Calculated properties

When Mg2Rh3Si (space group P63/mmc) is calculated with r2SCAN, the bulk modulus is 158 GPa.

We ran r2SCAN on Zn2In2O5 (space group R3m) and found that its bulk modulus is 154 GPa.

We ran r2SCAN on trigonal MnCo6Al5 (space group No. 164) and found that its bulk modulus is 188 GPa.

When orthorhombic NiPt2Zn (space group No. 65) is calculated with r2SCAN, the bulk modulus is 213 GPa.

We ran r2SCAN on hexagonal LaIr3B2 (space group No. 191) and found that its bulk modulus is 246 GPa.

We ran r2SCAN on trigonal Fe2Zn (space group No. 164) and found that its bulk modulus is 145 GPa.

We ran r2SCAN on rhombohedral Ta6Fe7 (space group No. 166) and found that its bulk modulus is 192 GPa.

We ran r2SCAN+rVV10 on orthorhombic GeO (space group No. 19) and found that its bulk modulus is 37 GPa.

We ran r2SCAN+rVV10 on orthorhombic Cs2Mg3SnP4 (space group No. 72) and found that its bulk modulus is 29 GPa.

When cubic ordered In0.875Ga0.125As (space group No. 216) is calculated with r2SCAN+rVV10, the bulk modulus is 61 GPa.

When rhombohedral Mo3S3I (space group No. 148) is calculated with r2SCAN+rVV10, the bulk modulus is 58 GPa.

We ran r2SCAN+rVV10 on monoclinic ordered Cs1.875Na0.125TaI6 (space group No. 8) and found that its bulk modulus is 14 GPa.

We ran r2SCAN on LaIr2GaSi (space group P4/nmm) and found that its bulk modulus is 163 GPa.

We ran r2SCAN on orthorhombic TaFeB (space group No. 62) and found that its bulk modulus is 271 GPa.

We ran r2SCAN+U on rhombohedral ZnNiO2 (space group No. 166) and found that its bulk modulus is 202 GPa.

We ran LDA on PbGe7 (space group P-43m) and found that its bulk modulus is 62 GPa.

When orthorhombic TiMnSi2 (space group No. 55) is calculated with r2SCAN, the bulk modulus is 156 GPa.

When orthorhombic ErHgIn2 (space group No. 63) is calculated with r2SCAN+rVV10, the bulk modulus is 71 GPa.

When Li12MgFe3(HPO4)4(PO4)4 (space group P-1) is calculated with r2SCAN+U, the bulk modulus is 78 GPa.

When FeAsTe (space group P21/c) is calculated with r2SCAN+rVV10, the bulk modulus is 123 GPa.

When orthorhombic La3Pt2Cu (space group No. 62) is calculated with r2SCAN, the bulk modulus is 65 GPa.

When orthorhombic TbMgGa3 (space group No. 63) is calculated with r2SCAN, the bulk modulus is 70 GPa.

When ReSi23O48 (space group P1) is calculated with r2SCAN, the bulk modulus is 34 GPa.

We ran r2SCAN on orthorhombic HoZn2 (space group No. 74) and found that its bulk modulus is 76 GPa.